Simulation summary

[optB88-vdW] W₂Ta₂Se₇Te (No. 6), neutral W vacancy (V_{W}) (next to 4 Se and 2 Te), cell size N_atoms = 24: density of states within about 0.4 eV of the Fermi energy = 0.397 states/eV per atom
[r2SCAN] NbTi₄CN₄ (No. 139), neutral N vacancy (V_{N}) (next to 6 Ti), cell size N_atoms = 50: density of states within about 0.4 eV of the Fermi energy = 0.407 states/eV per atom
[rev-vdW-DF2] Ca2NiAgC (P4/mmm): density of states within about 0.4 eV of the Fermi energy = 0.398 states/eV per atom
[r2SCAN] Ca3IrIn3Ge2 (P31m), As substituting for Ge, 1 in 6: density of states within about 0.4 eV of the Fermi energy = 0.477 states/eV per atom
[HSE06] CuZrP₂ (copper zirconium phosphide) (No. 129), Co at the Cu position (Co_{Cu}), 1 in every 8 substituted: density of states within about 0.4 eV of the Fermi energy = 0.218 states/eV per atom
[PBEsol] HfZrMoN₃ (hafnium zirconium molybdenum nitride) (No. 187): density of states within about 0.4 eV of the Fermi energy = 0.535 states/eV per atom
[HSE06] Y2PdAg (Fm-3m): density of states within about 0.4 eV of the Fermi energy = 0.566 states/eV per atom
[r2SCAN] Cu-Ag-Al compound CuAg₄Al₄ (No. 139): density of states within about 0.4 eV of the Fermi energy = 0.270 states/eV per atom, formation energy referenced to the I4/mmm phases of Cu₅Al₄ and Ag₅Al₄ = 40.79 meV per atom
[r2SCAN+rVV10] SrNiGa3 (I4mm), neutral B interstitial, 25-atom cell: density of states within about 0.4 eV of the Fermi energy = 0.405 states/eV per atom
[r2SCAN] Pd-Ag compound Pd₅Ag (No. 123), neutral Pd vacancy (V_{Pd}) (site 3 of 3), cell size N_atoms = 54: density of states within about 0.4 eV of the Fermi energy = 1.345 states/eV per atom
[r2SCAN] ScNbPd6 (P4/mmm), Pt substituting for Pd (next to 4 Nb and 8 Pd), 1 in 24: density of states within about 0.4 eV of the Fermi energy = 0.393 states/eV per atom
[AM05] W7Mo (R-3m): density of states within about 0.4 eV of the Fermi energy = 0.554 states/eV per atom
[rVV10] TaHfSSe₃ (No. 156), Br at the S position (Br_{S}), 1 in every 4 substituted (remark: doubtful: the average over energy may be far from the value at the Fermi level itself, and can even change the other way): density of states within about 0.4 eV of the Fermi energy = 0.337 states/eV per atom
[HISS] Co-Al compound CoAl₃ (No. 63), neutral Co vacancy (V_{Co}), cell size N_atoms = 24: density of states within about 0.4 eV of the Fermi energy = 0.221 states/eV per atom
[r2SCAN+SOC] CaFeCoC₂ (calcium iron cobalt carbide) (No. 119), Sr at the Ca position (Sr_{Ca}), 1 in every 5 substituted: density of states within about 0.4 eV of the Fermi energy = 0.406 states/eV per atom
[HSE06] Zr₅Ge₃ (zirconium germanide) (No. 193), Cr at the Ge position (Cr_{Ge}), dopant: Cr, 16.7%: density of states within about 0.4 eV of the Fermi energy = 0.485 states/eV per atom
[r2SCAN+rVV10] Nb₁₀Se₃O (No. 38): density of states within about 0.4 eV of the Fermi energy = 0.672 states/eV per atom
[r2SCAN] Hf₃Ti₄N₇ (hafnium titanium nitride) (No. 166), H at the N position (H_{N}) (site 4 of 4), dopant: H, 14.3%: density of states within about 0.4 eV of the Fermi energy = 0.382 states/eV per atom
[r2SCAN+SOC] La₄GePTe₂ (No. 10): density of states within about 0.4 eV of the Fermi energy = 0.324 states/eV per atom
[r2SCAN+rVV10] La2Pt5Zn5 (Pmmm): density of states within about 0.4 eV of the Fermi energy = 0.435 states/eV per atom
[v2-sregTM] Rb-Hg compound Rb₅Hg₁₉ (No. 87), Cd at the Hg position (Cd_{Hg}) (4-fold site), 1 in every 19 substituted: density of states within about 0.4 eV of the Fermi energy = 0.380 states/eV per atom
[SG4] ZrAl₂Si (zirconium aluminum silicide) (No. 139), Cd at the Al position (Cd_{Al}), 1 in every 18 substituted: density of states within about 0.4 eV of the Fermi energy = 0.357 states/eV per atom
[PBEsol] K4Hf3TiS8 (R-3m): density of states within about 0.4 eV of the Fermi energy = 0.444 states/eV per atom, formation energy referenced to the R-3m phases of KHfS₂ and KTiS₂ = -5.973 meV per atom
[PBEsol] RbNaHgF₆ (rubidium sodium mercury fluoride) (No. 149) (remark: doubtful: the average over energy may be far from the value at the Fermi level itself, and can even change the other way): density of states within about 0.4 eV of the Fermi energy = 0.623 states/eV per atom